Calculated properties

a-InGaZnO4, Zn atom (bonded to 5 O; 3.88 Å from the defect) at interstitial H (charge -1; as H on metal; nearest metals Ga at 1.6 Å, In at 2.5 Å, In at 2.8 Å, In at 3.1 Å and Ga at 3.2 Å) / HSE06 on r²SCAN geometries (remark: such values missed their lab check; a learned potential made the glass; usually not the lowest form at this charge) / quadrupole coupling C_Q of ⁶⁷Zn 15.7 MHz
amorphous In-Zn oxide (In:Zn = 1:1), Zn atom (bonded to 5 O at 1.97 to 2.37 Å), defect-free, quenched sample 4 / HSE06 on r²SCAN geometries (remark: such values missed their lab check; a learned potential made the glass) / quadrupole coupling C_Q of ⁶⁷Zn 13.3 MHz
In-Ga-Zn oxide (amorphous, 3:1:2 metal atomic ratio), Zn atom (bonded to 4 O at 1.88 to 2.02 Å), defect-free, quenched sample 5 / DFT-r2SCAN (remark: such values missed their lab check; a learned potential made the glass; the sign means little, as η is near 1) / quadrupole coupling C_Q of ⁶⁷Zn 15.9 MHz / field-gradient asymmetry η 0.96
In-Ga-Zn oxide (amorphous, 1:3:2 metal atomic ratio), Zn atom (neighbours O at 1.98, 1.99 and 2.13 Å; H at 1.63 Å; nearest metal Ga at 2.97 Å; 1.63 Å from the defect) at interstitial H (charge -1; as H on metal; nearest metals Zn at 1.6 Å, Ga at 1.8 Å, Zn at 2.8 Å, Zn at 2.9 Å and Ga at 2.9 Å) / HSE06 on r²SCAN geometries (remark: such values missed their lab check; a learned potential made the glass; usually not the lowest form at this charge) / quadrupole coupling C_Q of ⁶⁷Zn 22.4 MHz / field-gradient asymmetry η 0.28
amorphous In-Zn oxide (In:Zn = 1:3), Zn atom (bonded to 5 O at 1.97 to 2.19 Å), defect-free, quenched sample 4 / DFT-r2SCAN (remark: such values missed their lab check; a learned potential made the glass) / quadrupole coupling C_Q of ⁶⁷Zn 21.0 MHz / field-gradient asymmetry η 0.27
In-Ga-Zn oxide (amorphous, 1:1:4 metal atomic ratio), Zn atom (bonded to 4 O at 1.92 to 2.07 Å), defect-free, quenched sample 2 / LAK on r²SCAN geometries (remark: such values missed their lab check; a learned potential made the glass) / quadrupole coupling C_Q of ⁶⁷Zn 26.7 MHz
a-GaZnO (Ga:Zn = 1:5), Zn atom (bonded to 4 O at 1.93 to 2.06 Å) (the higher in coupling of 2 such), defect-free, quenched sample 1 / DFT-r2SCAN (remark: such values missed their lab check; a learned potential made the glass) / quadrupole coupling C_Q of ⁶⁷Zn 20.8 MHz / field-gradient asymmetry η 0.65
amorphous In-Ga-Zn oxide (In:Ga:Zn = 1:1:2), Zn atom (bonded to 4 O at 1.92 to 2.06 Å), defect-free, quenched sample 5 / HSE06 on r²SCAN geometries (remark: such values missed their lab check; a learned potential made the glass) / quadrupole coupling C_Q of ⁶⁷Zn 29.7 MHz
In-Ga-Zn oxide (amorphous, 2:1:2 metal atomic ratio), Zn atom (bonded to 4 O at 1.93 to 2.08 Å), defect-free, quenched sample 3 / DFT-r2SCAN (remark: such values missed their lab check; a learned potential made the glass; the sign means little, as η is near 1) / quadrupole coupling C_Q of ⁶⁷Zn -25.5 MHz / field-gradient asymmetry η 0.90
amorphous In-Zn oxide (In:Zn = 1:5), Zn atom (bonded to 4 O; 3.35 Å from the defect) at an O vacancy (charge 0; the missing O was bonded to 1 In and 3 Zn; nearest metals Zn at 1.6 Å, Zn at 1.7 Å, In at 2.2 Å, Zn at 2.6 Å and Zn at 3.1 Å) / LAK on r²SCAN geometries (remark: such values missed their lab check; a learned potential made the glass) / quadrupole coupling C_Q of ⁶⁷Zn 24.6 MHz
In-Ga-Zn oxide (amorphous, 4:1:1 metal atomic ratio), Zn atom (bonded to 4 O; 2.82 Å from the defect) at an O vacancy (charge +2; the missing O was bonded to 3 In and 1 Ga; nearest metals Ga at 2.1 Å, In at 2.5 Å, In at 2.5 Å, In at 2.6 Å and Zn at 2.8 Å) / HSE06 on r²SCAN geometries (remark: such values missed their lab check; a learned potential made the glass) / quadrupole coupling C_Q of ⁶⁷Zn 29.4 MHz
In-Ga-Zn oxide (amorphous, 5:1:6 metal atomic ratio), Zn atom (neighbours O at 1.89, 1.91, 1.96 and 2.13 Å; nearest metal Zn at 2.74 Å; 2.26 Å from the defect) at interstitial H (charge +1; as a hydroxyl; nearest metals Zn at 2.2 Å, Zn at 2.3 Å, Zn at 2.4 Å, In at 2.8 Å and In at 2.9 Å) / LAK on r²SCAN geometries (remark: such values missed their lab check; a learned potential made the glass) / quadrupole coupling C_Q of ⁶⁷Zn 28.5 MHz / field-gradient asymmetry η 0.71
In-Ga-Zn oxide (amorphous, 4:2:3 metal atomic ratio), Zn atom (bonded to 4 O at 1.87 to 2.03 Å), defect-free, quenched sample 2 / HSE06 on r²SCAN geometries (remark: such values missed their lab check; a learned potential made the glass) / quadrupole coupling C_Q of ⁶⁷Zn 21.0 MHz
In-Ga-Zn oxide (amorphous, 5:1:3 metal atomic ratio), Zn atom (bonded to 4 O at 1.95 to 2.00 Å), defect-free, quenched sample 1 / r²SCAN with semicore states (remark: such values missed their lab check; a learned potential made the glass) / quadrupole coupling C_Q of ⁶⁷Zn 16.8 MHz
In-Ga-Zn oxide (amorphous, 2:1:3 metal atomic ratio), Zn atom (bonded to 4 O at 1.92 to 1.98 Å), defect-free, quenched sample 1 / DFT-r2SCAN (remark: such values missed their lab check; a learned potential made the glass) / quadrupole coupling C_Q of ⁶⁷Zn 11.6 MHz / field-gradient asymmetry η 0.22
amorphous In-Ga-Zn oxide (In:Ga:Zn = 1:4:1), Zn atom (bonded to 5 O at 1.92 to 2.17 Å), defect-free, quenched sample 2 / LAK on r²SCAN geometries (remark: such values missed their lab check; a learned potential made the glass) / quadrupole coupling C_Q of ⁶⁷Zn 19.3 MHz
In-Ga-Zn oxide (amorphous, 1:3:6 metal atomic ratio), Zn atom (bonded to 4 O at 1.90 to 2.08 Å), defect-free, quenched sample 2 / HSE06 on r²SCAN geometries (remark: such values missed their lab check; a learned potential made the glass) / quadrupole coupling C_Q of ⁶⁷Zn 20.9 MHz